DFT (r2SCAN) run on trigonal SnY₂CaTe₂ (space group No. 164) finished: volume per atom = 31 A^3/atom